According to GGA-PBEsol, Cu replacing Zn (CuZn) in ordered Mg₀.₇₅Zn₀.₂₅O [C2/c, monoclinic] (1-in-4 replacement) (remark: doubtful: this method may have relaxed the cell to another structure than the given one) has a largest on-site spin moment of 0.609 μ_B.

According to r²SCAN, a film, in (110) orientation, of FeLiCs₂Cl₆ (thickness of about 14 Å, with substitution of the outermost Cl by F) has a largest on-site spin moment of 4.052 μ_B.

According to LDA, the (010) surface of Cs4RhO4 [C2/m] (13.2 Å film) has a largest on-site spin moment of 1.373 μ_B.

According to mTASK, CsHoSe₂ [R3̄m, rhombohedral] has a largest on-site spin moment of 3.877 μ_B.

According to r²SCAN, RhK₄O₅ [I4, tetragonal] has a largest on-site spin moment of 1.257 μ_B.

According to HSE, FeLaSrBaO₆ [F4̄3m, cubic] (remark: not the ground state) has a largest on-site spin moment of 2.895 μ_B.

At the HSE level, vanadium replacing Ti in TaTi₂Sc₃N₆ [C2/m, monoclinic] (1-in-6 replacement) (remark: doubtful) shows a largest on-site spin moment of 1.851 μ_B.

According to r²SCAN, Pb substituting for Tl (site 2 of 2) in CoTl2GeO6 [R3] (1 in 8) has a largest on-site spin moment of 2.708 μ_B.

According to r²SCAN, ErSeO₃Cl [Pnma, orthorhombic] has a largest on-site spin moment of 2.917 μ_B.

According to rVV10, Nb replacing Hf (NbHf) in SnZr₂HfSe₈ [P3̄m1, trigonal] (1-in-4 replacement) has a largest on-site spin moment of 0.635 μ_B.

According to HSE03, Na replacing Ca (NaCa) in CuCaF₅ [P1̄, triclinic] (1-in-4 replacement) (remark: not the ground state) has a largest on-site spin moment of 1.284 μ_B.

At the r2SCAN0 level, a neutral vacancy on the Cr sublattice (VCr) in CrLi₂NaO₄ [I4̄2m, tetragonal] (32 atoms/cell) shows a largest on-site spin moment of 0.870 μ_B.